DFT results

Formula	Space group	Method	Result
BaPt2BiSb	P21/m	r2SCAN+rVV10	width of hyperbolic range 0.00 eV; mean interband ε2 from 800 to 2500 nm 28
FeCoAlB2	Amm2	r²SCAN	log moment slope with log volume 1.75; hydrostatic bulk modulus 216 GPa
Sc5InGa6	Immm	r²SCAN	formation energy -0.55 eV per atom
TaW4Mo	P21/m	r²SCAN	unscreened plasma energy of free electrons 6.60 eV; least unscreened plasma energy over polarisations 6.34 eV; lowest plasmon 15.54 eV; plasmonic quality −ε1/ε2 at 633 nm 0.11; sunlight absorbed by an opaque piece 37 %; daylight through a 10 nm film 20 %
C24H34N4NiS4	P-1	r2SCAN+rVV10	field gradient Vzz (Ni) -17.0 ×10²¹ V/m²; field gradient's asymmetry (Ni) 0.09; quadrupole coupling size (Ni) 66.5 MHz; highest NQR line (Ni) 33.3 MHz
MgGa2TeSe3	P1	r2SCAN+rVV10	elastic constant (C11) 54.4 GPa; elastic constant (C12) 24.8 GPa; elastic constant (C13) 33.2 GPa; elastic constant (C22) 54.8 GPa; elastic constant (C23) 32.7 GPa; elastic constant (C33) 54.1 GPa
Rb3TcN3	P21/c	r²SCAN	hole mass (at 13° from a) 3.5 m_e; hole mass (at 13° from the normal to the ab plane) 7.7 m_e; hole mass (along b) 14 m_e
Y2Pd3GaAl4	P-4m2	r²SCAN	colour CIELAB (L*) 79; colour CIELAB (a*) 6; colour CIELAB (b*) 10; colour CIELAB (C*) 12